Calculated properties

| Crystal | Space group | Case | Functional | Result | measured |
|---|---|---|---|---|---|
| CdO | #156 | - | DFT-HSE06 | theoretical minimum direct energy gap 1.050 eV | CdO (Fm-3m): smallest direct gap 2.3 eV (approximate) |
| TaRu | #129 | constrained to the VRu lattice | LAK | theoretical bandgap 0.00 eV | - |